Simulation summary

1. cubic Ag1 Li2 Sb1 (space group F-43m, #216): hybrid DFT (HSE06) calculated band-gap energy 0.84 eV
2. trigonal Al1 Be2 Na1 O4 (space group P-3m1, #164): DFT (r2SCAN) volume 8.2 A^3/atom
3. TiV2O3 (space group P4/mmm): DFT (r2SCAN) D_calc 5.27 g cm⁻³, energy above the convex hull of competing phases 111 meV/atom, cohesion energy 6.14 eV per atom, N(E_F) 0.18 per eV per atom
4. Fe(OH)Cl2·H2O (space group P-1): r2SCAN+rVV10 calculated band-gap energy 1.71 eV